At the r²SCAN+U level, orthorhombic LiNi2GaO4 (space group Cmmm, #65) shows an E_form of -1.75 eV per atom.
According to r2SCAN meta-GGA, Ti4BeN2 (space group Cmcm) has a shear elastic modulus of 142 GPa and a tensile modulus of 343 GPa.
According to the RPA on formation and cohesion (on r²SCAN's orbitals), orthorhombic Mn2Ir3Al (space group Cmmm, #65) (remark: from α-Mn) has a RPA formation energy of -0.58 eV per atom.
At the r2SCAN meta-GGA level, tetragonal Mg3MnTe4 (space group P-4m2, #115) shows a V/N of 33.2 Å3/atom.
According to DFT (PBEsol), monoclinic BaN2 (space group C2/c, #15) has a shear elastic modulus of 28 GPa and a tensile modulus of 72 GPa.
At the r²SCAN+rVV10 level, the (01-12) surface of α-GeTe (space group R3m) shows a surface formation energy of 0.37 J/m2.
According to diffusion Monte Carlo on cohesion (with LDA's fixed nodes, against r²SCAN), Ca2SbH (space group Cmcm) has a change in cohesive energy on going from DFT to diffusion QMC of -0.15 eV per atom.
At the r²SCAN+U level, Cu7Mn11O24 (space group P1) shows a largest local moment of 3.46 Bohr magnetons, a magnetization of 0.96 T, a modulus of the electron spin polarization P(EF) of 100 % and an energetic preference for ferromagnetism over the lowest-lying alternative ordering of -13 meV per magnetic atom.